Task: estimate the r2SCAN result for Rb$_2$PdSSe in Imm2, #44.
Answer: lattice parameter a 3.725 Å, cell parameter along the b axis 10.01 Å, c lattice constant 7.521 Å, density 4.599 g/cm³, ⟨d$_{NN}$⟩ 2.817 Å and shortest interatomic distance 2.404 Å

Q: What does HSE06 give for Zr3CoAl3Sn2 in P31m?
A: The DOS within ~0.4 eV of E$_F$ is 0.282 states/eV per atom, the electron spin polarization in an energy window around E$_F$ is -6.50 % and the highest spin magnetic moment among all atomic sites is 1.477 Bohr magnetons.

Task: estimate the optB86b-vdW result for YHOS in P2$_1$/m, #11.
Answer: calculated bandgap energy 2.63 eV

Q: What does PET-OMAD-S (machine-learned potential) give for Hf$_2$CuAuZn$_8$ in Immm, #71?
A: The compression modulus is 115 GPa.

Task: estimate the SevenNet-0 (machine-learned potential) result for the (001) TaRh surface in P4/nmm, #129 (17.9 Å thin film).
Answer: E$_{surf}$ 2.84 J m⁻²

Task: estimate the HSE06 result for the (10-10) surface of MgLaCu in P-62m (13.2 Å film) (remark: doubtful: it includes the strain energy of another functional's geometry).
Answer: E$_{surf}$ 1.06 J m⁻²

Task: estimate the PBEsol result for a neutral Br vacancy (V$_{\mathrm{Br}}$) (3-fold site) in KAuBr$_6$ in P$\bar{1}$, #2 (32-atom supercell, referenced to the pure elements).
Answer: formation enthalpy 1.46 eV

Task: estimate the r2SCAN+rVV10+SOC result for Se at the Po position (Se$_{\mathrm{Po}}$) in Pb$_2$Bi$_2$S$_3$Po$_2$ in P$\bar{3}$m1, #164 (1-in-8 replacement) (remark: doubtful: it includes the strain energy of another functional's geometry).
Answer: energy of substitution -0.50 eV

Task: estimate the HSE12s result for Mg$_{10}$Ag$_{12}$CdPb in C2/m, #12.
Answer: calculated bandgap energy 0.00 eV

Q: What does r2SCAN give for MgPb$_5$Cu$_4$In$_4$ in C2/m, #12?
A: The DOS within ~0.4 eV of E$_F$ is 0.367 states/eV per atom.

Task: estimate the HISS result for the (100) surface of InGaSSe in Pmn21 (9.7 Å film).
Answer: ionization potential 6.41 eV

Task: estimate the optB86b-vdW result for W2Ru3Ir3 in Pm.
Answer: DOS within ~0.4 eV of E$_F$ 0.564 states/eV per atom

Task: estimate the HSE06 result for Ga5P2Sb3 in R3m (remark: doubtful: it includes the strain energy of another functional's geometry).
Answer: formation enthalpy -0.27 eV atom⁻¹

Task: estimate the PET-OMat-S (machine-learned potential) result for BaCuBSe$_3$ in C2/m, #12.
Answer: volume per atom 25.8 A^3/atom

Task: estimate the HSE06 result for the (100) Pt$_2$ZnGa$_2$ surface in P4/mbm, #127 (6.9 Å thin film).
Answer: calculated bandgap energy 0.00 eV

Q: What does r2SCAN+D3(BJ) give for Se at the N position (Se$_{\mathrm{N}}$) in pyrite-type GeN$_2$ (1-in-16 replacement)?
A: The energy of substitution is 6.48 eV.

Task: estimate the r2SCAN result for Fe$_2$PtNi$_5$ in Pbam, #55.
Answer: density 10.78 g/cm³, ⟨d$_{NN}$⟩ 2.474 Å, lattice parameter a 5.093 Å, cell parameter along the b axis 10.16 Å, c lattice constant 3.573 Å and mean Pt–neighbor distance (12 nearest neighbors) 2.572 Å

Q: What does HSE06 give for Ca$_3$SeTe$_2$ in P$\bar{3}$m1, #164?
A: The calculated bandgap energy is 2.32 eV.

Q: What does BLYP give for Ti3RhPt2 in P4/mmm?
A: The DOS within ~0.4 eV of E$_F$ is 1.106 states/eV per atom.

Q: What does LDA give for a neutral S vacancy (site 4 of 8) in Sn3Pt2S8Se2 in P3m1 (60-atom cell, from the pure elements) (remark: doubtful: it includes the strain energy of another functional's geometry)?
A: The formation enthalpy is 2.76 eV.

Task: estimate the PBEsol result for the (100) surface of UNCl in P4/nmm (15.3 Å film).
Answer: E$_{surf}$ 1.03 J m⁻²

Q: What does HSE06 give for ScAu$_4$ in C2/m, #12 (remark: doubtful: the average over energy may be far from the value at the Fermi level itself, and can even change the other way)?
A: The DOS within ~0.4 eV of E$_F$ is 0.231 states/eV per atom.

Q: What does r2SCAN give for the (10$\bar{1}$0) Sc$_3$FeIn$_3$Ge$_2$ surface in P$\bar{6}$2m, #189 (18.3 Å thin film)?
A: The vacuum work function is 3.52 eV.

Q: What does PBEsol give for the (100) Ca$_2$MoO$_5$ surface in C2, #5 (4.3 Å thin film)?
A: The CBM depth below vacuum is 2.18 eV.

Q: What does r2SCAN+D3(BJ) give for Nb$_2$Mo$_2$O$_{11}$ in R$\bar{3}$m, #166?
A: The CBM effective mass is 0.69 m_0.

Task: estimate the HSE06 result for a (010)-oriented slab of Hf$_3$Pd$_2$NiGaAl$_2$ (t$_{film}$ ≈ 12 Å, surface ∥ parent {10-10}_hex).
Answer: DOS within ~0.2 eV of E$_F$ 0.422 states/eV per atom

Q: What does rMS-RPBEl give for a neutral Ru vacancy (V$_{\mathrm{Ru}}$) (5-fold site) in LaRu$_2$Sb$_2$ in P4/nmm, #129 (30-atom supercell, referenced to the pure elements) (remark: doubtful: it includes the strain energy of another functional's geometry)?
A: The formation enthalpy is 0.22 eV.

Task: estimate the WC result for Ta2NiAl3 in R-3m.
Answer: DOS within ~0.4 eV of E$_F$ 0.568 states/eV per atom

Task: estimate the r2SCAN result for the (110) Co$_2$NiGa$_3$ surface in P4/mmm, #123 (7.9 Å thin film).
Answer: ⟨d$_{NN}$⟩ 2.446 Å, extent of the slab's atomic coordinates along the surface normal 6.223 Å and shortest interatomic distance 2.398 Å

Q: What does r2SCAN+D3(BJ) give for the (010) surface of SrCa4S5 in C2/m (8.1 Å film)?
A: The CBM depth below vacuum is 1.86 eV.

Task: estimate the PBEsol+DMFT result for Cr$_3$Pt$_2$Au$_3$ in Cmmm, #65 (remark: not the ground state).
Answer: calculated bandgap energy 0.00 eV

Q: What does HSE12s give for the (10-10) surface of ZrCoC in P-62m (5.1 Å film) (remark: doubtful)?
A: The electron spin polarization in an energy window around E$_F$ is 78.44 %.